DFT results

1. Mo (Im-3m, no. 229), substitutional-interstitial Ru-O pair (Ru on the Mo site), supercell with 108 lattice sites: RPBE on rescaled r²SCAN geometries (remark: not checked against measurements; the interaction reaches far, so further shells and periodic images may matter; only an order of magnitude, with no vibrational entropy) log10 of the equilibrium pairing constant (the pairs' concentration over the product of the lone atoms', all per host atom, in dilute solution at 100 °C) 4.2, log10 of the equilibrium pairing constant (the pairs' concentration over the product of the lone atoms', all per host atom, in dilute solution at 400 °C) 2.9